First-principles data

crystal; system; method; remark; result
α-cristobalite SiO2(101) with 4.9 single silanols per nm²; "N atom (in C16H36MgN4; bonded to 2 C and Mg; one of 2 alike) of reacted bis(N,N'-diisopropylacetamidinato)magnesium (turned into C16H36MgN4 (with H2 from the slab, on O)), coverage 0.61 per nm²"; HSE06 ΔSCF on r²SCAN+rVV10 geometries; "its lab check passed, but had no case like this; other products may be lower"; N 1s core-electron binding energy (CEBE) from the adsorbate-free substrate's vacuum level on a scale anchored to one measured line 404.15 eV
amorphous InGaZnO4 (cooled at 270 K/ps); "O atom (bonded to 1 In and 3 Ga; 2.96 Å from the defect) at interstitial H (charge -1; as H on metal; nearest metals Ga at 1.5 Å, Zn at 2.5 Å, In at 2.6 Å, Zn at 2.9 Å and In at 3.3 Å)"; r²SCAN; "not checked against measurements; a learned potential made the glass; usually not the lowest form at this charge; without the cell's charged background, about 0.2 eV higher per unit of positive charge; with the core hole its sign may differ"; "O 1s binding energy shift in the initial-state approximation, relative to the O mean in the pristine film 0.20 eV; initial-state O 1s core-level binding energy shift relative to the same atom in the defect-free structure -0.25 eV"